crystal; symmetry; system; theory; result
NiCu2Ag; F-43m; -; LDA (VWN); "N(E) within ~0.2 eV of E_F 0.465 states/eV per atom; average electron speed at the Fermi level 5.738 10⁵ m/s"
Mo2W3N5; Cm; -; r²SCAN; "shortest center-to-vertex distance in the N coordination polyhedron 2.127 Å; distance from N to its farthest first-shell neighbor 2.263 Å"
CeBaNaSbO6; F-43m; -; GGA-PBEsol; average volume per atom 14.8 Å^3/atom
NiCoMn2; P2/m; (001) in-plane biaxial strain of +2.4%, no out-of-plane cell relaxation; MEAM (force field); "strain energy per atom 15.27 meV/atom; mean biaxial stress (tension positive) 8.215 GPa"